Simulation summary

Al₂NiPt₂Ru₃ (#123) by WC → calculated electronic band gap 0.00 eV